Calculated properties

Compound, System, Functional, Remark, Mean bond length of Mg [Å], Shortest bond of Mg [Å], Effective coordination number of Mg, Largest displacement of Mg from its ideal site [Å], Largest displacement of O from its ideal site [Å]
MgO (halite structure), "film orientation: (111), biaxial strain: -2%, SG: R-3m", r2SCAN+rVV10, not checked against measurements, 2.071, 2.071, 6, 0.00, 0.00